Computed values

[vdW-DF3-opt2] MgBeGe2P4 [I-4], biaxial ε∥ = -2.4%, (001) plane: elastic strain energy = 8.856 meV/atom, avg. in-plane stress (+ = tension) = -3.082 GPa
[HSE06+BSE] AcScTeO6 [P312], +1% uniaxial strain parallel to [0001]: refractive index at 589 nm including excitonic effects = 2.010
[GGA-PBEsol] K6Hg3O [C2/m] (remark: without LO-TO splitting): maximum zone-center phonon frequency (no LO-TO splitting) = 276 cm⁻¹
[PET-OMat-S (machine-learned potential)] CsSnTe3 [P-1]: G_Hill = 3.44 GPa, Young's modulus (Voigt–Reuss–Hill average) = 9.07 GPa, Γ-point frequency of the computational cell's topmost phonon branch = 191.7 cm⁻¹, ν_VRH = 0.319, polycrystalline longitudinal sound velocity = 1.682 km s⁻¹, vt (polycrystal) = 0.867 km s⁻¹
[vdW-DF3-opt2] W2Mo [Cmmm]: mean atomic volume = 15.8 Å³/atom
[sX-LDA] PbSe2 [Pa-3]: calculated minimum direct band gap = 0.915 eV
[PET-OMAD-S (machine-learned potential)] Au3NbSe2Te2 [Cmm2]: G_Hill = 16.45 GPa, Young's modulus (Voigt–Reuss–Hill average) = 42.11 GPa, ν_VRH = 0.280, polycrystalline longitudinal sound velocity = 2.610 km s⁻¹, vt (polycrystal) = 1.443 km s⁻¹, θD^el = 156.1 K
[r²SCAN] CaPb2TeO6 [C2/m]: mean atomic volume = 14.3 Å³/atom
[r²SCAN] Al5N2P3 [R3m], -2.4% uniaxial strain along [11-20], other dimensions held (remark: doubtful: the gap is so narrow that the bands may be crossed or inverted): calculated minimum direct band gap = 0.068 eV
[r²SCAN] AlNbO4 [F-43m], fixed GaNbO4 cell: lowest zone-centre optic mode frequency (negative when imaginary) = 141.9 cm⁻¹
[SevenNet-0 (machine-learned potential)] Ag2CdSiSSe3 [Cm]: mean atomic volume = 25.7 Å³/atom
[PET-MAD-S 1.6 (machine-learned potential)] Zr2GeSnO8 [I-4]: mean atomic volume = 11.0 Å³/atom
[SevenNet-0 (machine-learned potential)] Rb2TlCO3F [P21/m]: Γ-point frequency of the computational cell's topmost phonon branch = 1426 cm⁻¹
[GGA-PBEsol] Ag2SiSe3 [Cmc21]: directionally averaged hole effective mass (harmonic mean) = 0.609 m0, G_Hill = 14.73 GPa, Young's modulus (Voigt–Reuss–Hill average) = 40.48 GPa, ν_VRH = 0.374, polycrystalline longitudinal sound velocity = 3.626 km s⁻¹
[GGA-PBEsol] Cs2SbF5 [Cmcm]: Γ-point frequency of the computational cell's topmost phonon branch = 514.3 cm⁻¹
[rMS-RPBEl] TlNO3 [R3m] (remark: doubtful): directionally averaged hole effective mass (harmonic mean) = 4.657 m0